Computed values

crystal; case; functional; remark; result
Si–N bond cleavage by H2O, aided by H2PO4⁻(aq), in the Si(NHSiH3)3-NH2 cluster model of silicon nitride; associative pathway, 3 additional explicit waters, etchant concentration 1 mol/L; r²SCAN-D4/SMD//B3LYP-D4; "this method missed its lab check; the change with temperature is unreliable; ωB97M-V's Si-N barriers are far below those from measured etch rates"; "log10 of the Eyring rate per bond in s⁻¹ (80 °C, 1 mol/L of etchant) 5.6; log10 of the Eyring rate per bond in s⁻¹ (160 °C, 1 mol/L of etchant) 5.3"
water attack on cluster-modeled SiGe (GeH(SiH3)F-SiH3) with Ge-Si bond rupture in aqueous solution; in neat water with 3 additional explicit waters, associative route; LC-ωPBE-D3(BJ)/SMD//B3LYP-D4; "this method missed its lab check; the change with temperature is unreliable; ωB97M-V's barriers for Ge and SiGe are far above those from measured etch rates"; "log10 of the Eyring rate per bond in s⁻¹ (80 °C, in pure water) -13.5; log10 of the Eyring rate per bond in s⁻¹ (160 °C, in pure water) -10.0"